Computed values

With r²SCAN+rVV10, we obtain for a film of rhombohedral NaYS₂(0001) on rhombohedral RbLuSe₂(0001) a W_sep of 1.07 J m-2, a smallest cross-interface atomic separation of 3.18 Å and an interfacial dipole shift of 1.58 eV.
With r²SCAN+rVV10, we obtain for a film of fcc Au(100) on cubic Li₃Sb(100) a smallest cross-interface atomic separation of 2.60 Å and an interfacial dipole shift of 2.93 eV.
With PBE0, we obtain for tetragonal Li₃Zn₂Be₈B₃O₁₆ [P4̄] a DFT-PBE0 energy gap Eg of 7.99 eV.
With r²SCAN+rVV10 with HSE06 band edges, we obtain for P63mc AlN(10-10) on Pnma SrCO3(001), fit 3 a hole barrier from the film into the substrate of 3.02 eV and an electron barrier from the substrate into the film of 2.26 eV.
Calculations on rock-salt InTe(110) on a tetragonal ZrO₂(100) substrate with r²SCAN+rVV10 with HSE06 band edges (remark: this method failed a lab check: a barrier's change between two metals on one substrate) yield an electron barrier height of 1.67 eV and a hole barrier height of 4.02 eV.
Calculations on a film of monoclinic Ir₄Si₅(001) on trigonal MgBr₂(0001) with r²SCAN+rVV10 (remark: this method failed a lab check: work of separation) yield a W_sep of 0.228 J m-2.
Calculations on GaN with an amorphous AlO₁.₀₉N₀.₂₇ overlayer with r²SCAN with hybrid band edges (remark: a learned potential made the glass; this method failed a lab check: barrier for electrons) yield a CBO (insulator minus the semiconductor) of 2.18 eV.
Calculations on tetragonal BiOBr(001) grown on cubic SrTiO₃(100) with r²SCAN+rVV10 with HSE06 band edges yield a hole barrier from the film into the substrate of -1.44 eV and an electron barrier from the substrate into the film of -1.98 eV.